| formula | space group | theory | average electron effective mass [mₑ] |
|---|---|---|---|
| Sb2TeBr | R-3m | r2SCAN+rVV10 | 0.15 |